Simulation summary

| Compound | Symmetry | Case | Method | Remark | Result | measured |
|---|---|---|---|---|---|---|
| ε-Fe | - | - | DFT-PBE | doubtful | bulk modulus 290 GPa | Fe (Im-3m): bulk modulus 168 GPa (293 K) |
| AsO₆Pb₂V | Amm2, orthorhombic | - | HSEsol | - | calculated band gap 2.05 eV | - |
| CoMg₆Ni₂ | P2, monoclinic | under biaxial strain of +2% in the (001) plane | DFT (LDA) | - | density of states within about 0.4 eV of the Fermi level 0.698 states/eV per atom; spin polarisation near the Fermi level -5.59 %; largest spin moment on one atom 0.577 μB | - |
| Hf₃N₆Ti₂Zr | P1̄, triclinic | biaxially strained by +1.6% in the (001) plane, cell otherwise fixed | r2SCAN+SOC | - | calculated band gap 0.00 eV | - |
| AlAs₃In₂ | I4̄m2, tetragonal | - | DFT-PBE | - | volume 27.4 Å³/atom | - |
| HfN₄Sn₂ | Pm, monoclinic | - | DFT-PBE | - | volume 16.7 Å³/atom | - |
| SnHfO4 | P-421m | +1.5% uniaxial strain along [110] | HSE06@PBE | - | calculated band gap 4.34 eV | - |
| MgO | P42/mnm | - | DFT-PBE | doubtful: it includes the strain energy of another functional's geometry | energy relative to the wurtzite structure 19.84 meV/atom | - |
| Fe2PtPd | Pmm2 | - | EAM (force field) | without LO-TO splitting | highest zone-center phonon frequency 259 cm-1 | - |
| InSe | - | sheet, ε_biax = +1.2% in plane | DFT-HSE06 | - | electron affinity 4.38 eV | - |
| NaCl-type CaTe | - | uniaxial strain ∥ [001]: +2%, transverse dimensions constant | DFT-r2SCAN | - | lowest optical phonon at the zone centre (negative if imaginary) 135.4 cm⁻¹ | - |
| InN₄Sc₂Y | I4/mmm, tetragonal | - | SevenNet-l3i5 (machine-learned potential) | - | shear modulus (Hill average) 99.07 GPa; Young's modulus (Hill average) 250.2 GPa; elastic constant C11 292.4 GPa; elastic constant C12 99.74 GPa; elastic constant C13 122.3 GPa; elastic constant C33 310.5 GPa | - |